Simulation summary

## Nb3Rh in Pm-3n, Mn substituting for Nb, 1 in 24
HSE06 results
remark: doubtful
substitution energy: 0.79 eV